Within r2SCAN meta-GGA, Co<sub>4</sub>WTi in F-43m (remark: doubtful: it includes the strain energy of another functional's geometry) is found to have a formation enthalpy of -0.03 eV atom⁻¹.
GaScAs2 in R3m was studied in DFT-LDA, where its hole effective mass (harmonic mean over directions) equals 0.270 m_e.
CoRhCrMn in P4/nmm (SL with (m, n) = (1, 1)) was studied in DFT-LDA, where its average DOS within approximately ±0.4 eV of the Fermi level equals 1.135 states/eV per atom, its degree of spin polarisation around E<sub>F</sub> equals 42.49 % and its maximum atom-resolved spin moment equals 3.076 μB.
A two-dimensional structure of ordered In<sub>0.5</sub>Ga<sub>0.5</sub>S was studied in HSE06@PBE (remark: doubtful), where its ionization potential (IP) equals 7.03 eV.
Within PBE0@PBE, ordered Mg<sub>0.5</sub>Zn<sub>0.25</sub>Cd<sub>0.25</sub>O in P-4m2 (SL with (m, n) = (1, 1)) is found to have a calculated bandgap energy of 3.72 eV.
Within HSE06@PBE, Zr2SSe3 in P3m1 is found to have a calculated bandgap energy of 1.01 eV.
Fe<sub>4</sub>RuPd in Cmmm (SL with (m, n) = (1, 1)) was studied in PW91, where its average DOS within approximately ±0.4 eV of the Fermi level equals 0.981 states/eV per atom, its degree of spin polarisation around E<sub>F</sub> equals -13.31 % and its maximum atom-resolved spin moment equals 2.739 μB.
Within DFT (PBEsol), B2 FeCr (SL with (m, n) = (1, 1)) is found to have an incompressibility of 254 GPa.
Within rVV10, a two-dimensional structure of CrSe<sub>2</sub> (two stacked monolayers, same orientation, selenium above deeper-lying selenium) is found to have an average DOS within approximately ±0.2 eV of the Fermi level of 0.729 states/eV per atom, a degree of spin polarisation around E<sub>F</sub> of 75.97 %, a maximum atom-resolved spin moment of 2.365 μB and a bilayer binding energy of 0.511 J/m².
Within optB88-vdW, a sheet of InS (two layers, parallel, S over In) is found to have an ionization potential (IP) of 6.42 eV.
Within PET-OMat-S (machine-learned potential), ordered Hf<sub>1.5</sub>Zr<sub>1.5</sub>CN in R-3 (SL with (m, n) = (2, 2)) is found to have a V/N of 14.7 A^3/atom.
Within DFT (PBEsol), Au<sub>2</sub>SrEuAs<sub>2</sub> in P-3m1 is found to have a V/N of 23.3 A^3/atom.
ordered CdMg<sub>0.5</sub>Zn<sub>0.5</sub>AsI in Pm (SL with (m, n) = (2, 2)) was studied in DFT (PBEsol), where its V/N equals 31.3 A^3/atom.
Within r2SCAN meta-GGA, a two-dimensional structure of MoSSe (parallel-stacked bilayer, Se on top of S) is found to have a calculated bandgap energy of 1.07 eV.
CsRbSe in P4/nmm (1 + 1 superlattice) was studied in r2SCAN meta-GGA, where its formation enthalpy equals -1.27 eV atom⁻¹.
Within LAK, rhombohedral AlBiO<sub>3</sub> in R3c is found to have a calculated bandgap energy of 3.58 eV.